Computed values

Q: What does r²SCAN give for intermetallic Cu<sub>7</sub>Au [P-6m2] (remark: doubtful)?
A: The ΔH<sub>mix</sub> from the P63/mmc end members Cu and Au is -3.988 meV per atom.